{"formula": "missing O atom near the interface of amorphous SiO2 with amorphous InGaZnO4, atomistic model 2", "case": "distance to interface 1 = 3.2 Å, in a-InGaZnO4, nearest neighbors 2 × Ga, 1 × Zn", "xc": "HISS", "remark": "one site in one model; a metastable level in HSE06; the glass itself may hold the carrier; a nearby site is lower; a lower state of another sort isn't counted; not converged with the cell's size; a lower structure may be missing; the same calculation in HSE06 missed its lab check", "thermodynamic transition level ε(+2/+1) relative to the valence band maximum of amorphous InGaZnO4 [eV]": 2.82}
{"formula": "oxygen-vacancy–nitrogen complex near the interface of an amorphous Al2O3 film on amorphous InGaZnO4", "case": "a-InGaZnO4 side of interface 2, d = 1.6 Å", "xc": "hybrid DFT (HSE06)", "remark": "one site in one model; includes a wider rearrangement of the stack; an unsure charge correction; this method missed its lab check", "thermodynamic transition level ε(+4/+3) relative to the valence band maximum of amorphous InGaZnO4 [eV]": 1.09}